Calculated properties

- Al2 Ba1 Pd1 Pt1 (110) (Cmme, orthorhombic), film 6.7 angstroms in thickness: HISS (remark: doubtful) DOS near EF (about ±0.2 eV) 0.404 states/eV per atom
- Au1 Mn2 N1 (R-3m, rhombohedral): PBEsol stiffness matrix element C12 148.4 GPa, stiffness matrix element C13 162.9 GPa, stiffness matrix element C33 306.5 GPa, stiffness matrix element C44 90.17 GPa, maximum local spin moment 2.096 μ_B, isotropic Poisson ratio (VRH) 0.324